{"formula": "thermal ALD of CoSi on Co/Si-terminated CoSi(100) from Co(CH2CHCH2)(CO)3, then SiCl4, then H2", "case": "doses: 10 Pa for 2 s then 100 Pa for 10 s then 100 Pa for 10 s, with 5 s purges", "xc": "a mean-field microkinetic model on rev-vdW-DF2 (worse than guessing on published processes)", "remark": "this model missed its lab check; growth from the precursor alone may be false; the model has no sink for the precursor's carbon, so any that stays limits growth; self-limited growth, off the film's composition, with solid SiO2 favoured; not yet steady", "net Co growth per cycle (100 °C) [atoms/nm²]": 0.18, "net Si growth per cycle (100 °C) [atoms/nm²]": 0.00}
{"formula": "thermal ALD of CoSi2 on Si-terminated CoSi2(111) from Co(iPr-amd)2, then SiHCl3, then H2", "case": "doses: 10 Pa for 2 s then 100 Pa for 10 s then 100 Pa for 10 s, with 5 s purges, iPr-amd: N,N'-diisopropylacetamidinate", "xc": "a mean-field microkinetic model on rev-vdW-DF2 (worse than guessing on published processes)", "remark": "this model missed its lab check; growth from the precursor alone may be false; the precursor already loosens a ligand as it lands; the model has no sink for the precursor's carbon, so any that stays limits growth; saturation is unsure, as dense layers rebuild the surface; no growth of CoSi2, with solid C favoured; that may be false, as this functional puts deposition too far uphill", "net Co growth per cycle (100 °C) [atoms/nm²]": 0.00, "net Si growth per cycle (100 °C) [atoms/nm²]": 0.00}